First-principles data

Formula	Case	Method	Remark	Result
breakdown of CHCHCHCCCHO already adsorbed on molybdenum (110) into CHCCCHO* and C2H2*	-	RPBE//rev-vdW-DF2	-	activation barrier relative to the adsorbed reactant 0.51 eV
dissociation of adsorbed Al(C2H5)2Cl into adsorbed Al(C2H5)2 and an adsorbed Cl atom on Al-terminated γ-TiAl(110)	-	RPBE//rev-vdW-DF2	a reactant or product has no intact minimum	activation barrier relative to the adsorbed reactant 0.24 eV; energy of the activated complex relative to the reactant in the gas phase -0.21 eV
reaction SiCl2SiCl3* → SiCl3* + SiCl2* on Si-terminated C54-TiSi2(111) precovered with 8.8 Si per nm²	slab area 1.36 × 10⁻¹⁴ cm² per cell	rev-vdW-DF2	this method missed its lab check on clean surfaces' barriers; the barrier may be too high, as the path starts above the reactants' lowest state	activation barrier relative to the adsorbed reactant 1.01 eV; Ea,rev (from separately adsorbed products) 1.27 eV; change in apparent activation energy relative to the clean surface, both measured from the gas phase 0.71 eV
the reaction CH2C(CH2)CHO* → CH2C(CH2)CO* + H* on Ru(0001)	-	r2SCAN+rVV10//rev-vdW-DF2	the same calculation in rev-vdW-DF2 missed its lab check	activation barrier relative to the adsorbed reactant 0.27 eV
the reaction cyclo[CCCH2CHCHCCH2CH]* → cyclo[CCCH2CHCHCCHCH]* + H* on Rh(111)	-	rev-vdW-DF2	this method missed its lab check	activation barrier relative to the adsorbed reactant 0.53 eV
dissociation of adsorbed CH3CC into CH2CC* and H* on Al-terminated Al3Ti(110)	-	optB88-vdW//rev-vdW-DF2	the same calculation in rev-vdW-DF2 missed its lab check	activation barrier relative to the adsorbed reactant 1.30 eV
the reaction CHCCHC* → 2 CHC* on Cu(111)	-	optB88-vdW//rev-vdW-DF2	the same calculation in rev-vdW-DF2 missed its lab check	activation barrier relative to the adsorbed reactant 0.96 eV
decomposition of adsorbed SiI2N(C(CH3)(NCH(CH3)2))(CH(CH3)2) to adsorbed SiIN(C(CH3)(NCH(CH3)2))(CH(CH3)2) and an adsorbed iodine atom on the silicon-terminated (111) surface of CoSi2	-	RPBE//rev-vdW-DF2	-	activation barrier relative to the adsorbed reactant 0.06 eV
reaction HiPr-amd* → iPr-amd* + H* on Al/Ni-terminated NiAl(110)	HiPr-amd: N,N'-diisopropylacetamidine, iPr-amd: N,N'-diisopropylacetamidinate	rev-vdW-DF2	this method missed its lab check	activation barrier relative to the adsorbed reactant 0.60 eV; energy of the activated complex relative to the reactant in the gas phase -0.80 eV
reaction Rh(Me-amd)(CO)2* → Rh(CO)2* + Me-amd* on Al/Rh-terminated RhAl(110)	Me-amd: N,N'-dimethylacetamidinate	rev-vdW-DF2	this method missed its lab check	activation barrier relative to the adsorbed reactant 0.07 eV; energy of the activated complex relative to the reactant in the gas phase -2.95 eV
AlH(CH3)2Cl(a) → Al(CH3)2Cl(a) + H(a) on CoAl(110)-Al/Co	-	r2SCAN+rVV10//rev-vdW-DF2	the same calculation in rev-vdW-DF2 missed its lab check; the barrier may be too low, as DFT didn't follow the whole path; the slab's lower magnetic state isn't used	activation barrier relative to the adsorbed reactant 0.35 eV
AlBrI(a) → AlI(a) + Br(a) on Al3Sc(111)-Al/Sc	-	RPBE//rev-vdW-DF2	-	activation barrier relative to the adsorbed reactant 0.12 eV